compound, system, functional, remark, electronic contribution to the mean static polarizability [Å^3]
gaseous SeH(OtBu), name: (tert-butoxo)hydridoselenium, ωB97M-V without VV10//ωB97X-D3(BJ), not checked against measurements, 12.5
gaseous Ta(O)Me3, name: trimethyloxotantalum, ωB97M-V without VV10//ωB97X-D3(BJ), not checked against measurements, 12.4
gaseous Ti(NEtMe), name: (ethylmethylamido)titanium, ωB97M-V without VV10//ωB97X-D3(BJ), not checked against measurements; a ground state's spin is unsure, 21.6
gaseous SiMe(CF3), name: methyl(trifluoromethyl)silicon, ωB97M-V without VV10//ωB97X-D3(BJ), not checked against measurements, 8.86
gaseous AlF2(NH2), name: amidodifluoroaluminium, ωB97M-V without VV10//ωB97X-D3(BJ), not checked against measurements, 4.64
gaseous As(NMe2), name: (dimethylamido)arsenic, ωB97M-V without VV10//ωB97X-D3(BJ), not checked against measurements; a ground state's spin is unsure, 10.6
gaseous Si(NMe2)2(OH), name: bis(dimethylamido)(hydroxo)silicon, ωB97M-V without VV10//ωB97X-D3(BJ), not checked against measurements, 15.8
gaseous AlMe3(thf), name: trimethyl(tetrahydrofuran)aluminium, ωB97M-V without VV10//ωB97X-D3(BJ), not checked against measurements, 17.3
gaseous ScCl3(SMe2), name: trichloro(dimethyl sulfide)scandium, ωB97M-V without VV10//ωB97X-D3(BJ), not checked against measurements, 18.0
gaseous GeO, name: germanium monoxide, ωB97M-V without VV10//ωB97X-D3(BJ), not checked against measurements, 4.58
gaseous NCO, name: the neutral radical of the isocyanato ligand, ωB97M-V without VV10//ωB97X-D3(BJ), not checked against measurements, 3.15
gaseous GeMeBr3, name: tribromo(methyl)germane, ωB97M-V without VV10//ωB97X-D3(BJ), not checked against measurements, 16.1
gaseous MoO2(OH), name: hydroxodioxomolybdenum, ωB97M-V without VV10//ωB97X-D3(BJ), not checked against measurements, 7.20
gaseous MnMe(CO)4, name: tetracarbonyl(methyl)manganese, ωB97M-V without VV10//ωB97X-D3(BJ), not checked against measurements, 15.6
gaseous CuO2, name: copper dioxide, ωB97M-V without VV10//ωB97X-D3(BJ), not checked against measurements; a ground state's spin is unsure, 6.73
gaseous ZnEt2(NH3), name: amminediethylzinc, ωB97M-V without VV10//ωB97X-D3(BJ), not checked against measurements, 13.6